Computed values

K2H6GeO6 (R-3) | MACE-MPA-0 (machine-learned potential) | enthalpy of formation: -1.49 eV/atom
AgBC4N4 (P-43m) | r2SCAN+D3(BJ) | enthalpy of formation: 0.28 eV/atom
Sr4BrCl7 (Pm) | PET-OMAD-S+D3(BJ) (machine-learned potential) | enthalpy of formation: -2.63 eV/atom
D0a MoNi3 | HSE06 hybrid DFT | enthalpy of formation: 0.07 eV/atom
Sc2Al2AsS3 (Imm2) | SCAN+rVV10 | enthalpy of formation: -1.22 eV/atom
Sc3YAl2N6 (P-3m1) | LAK (remark: doubtful: it includes the strain energy of another functional's geometry) | enthalpy of formation: -1.67 eV/atom
Mg2ZnIn (Cmmm) | r2SCAN+rVV10 | enthalpy of formation: -0.05 eV/atom
BaLaF5 (C2/c) | BEEF-vdW | enthalpy of formation: -4.21 eV/atom